Computed values

crystal, space group, case, method, remark, result
reaction of Ta(CH3)2(OH)Cl2 with H2O to form Ta(CH3)(OH)2Cl2 and CH4 in the gas phase, -, -, r2SCAN-D4//ωB97X-D3(BJ), the same calculation in ωB97M-V missed its lab check on activation energies, enthalpy of the singlet transition state relative to the separated reactants at 298 K 15.0 kJ mol⁻¹
ordered AlSb0.75As0.25, "P-43m, no. 215", "Na-for-Al substitution, alloy with ordered site occupancies", r2SCAN+rVV10 with HSE06 band edges, -, zero-phonon energy for hole capture at a centre of charge -2 0.74 eV; reorganisation energy λ for hole capture by a centre of charge -2 0.14 eV; crossing-point barrier for nonradiative multiphonon hole capture by the center in charge state -2 0.66 eV